| Crystal | System | Method | Remark | Vertical level above valence band of amorphous InGa3Zn2O8 (charge 0 to -1) [eV] | Relaxation energy after the vertical transition (charge 0 to -1) [eV] | Mass-weighted displacement ΔQ between the charge states (0/-1) [amu^½ Å] |
|---|---|---|---|---|---|---|
| In replacing Hf near the interface of an amorphous HfO₂ layer on amorphous InGa₃Zn₂O₈ | distance to interface 1 = 1.8 Å, in a-HfO₂, O coordination number 6 | HSE06 hybrid DFT | one site in one model; a metastable level; this method missed its lab check; includes rebonding | 3.32 | 1.88 | 19.9 |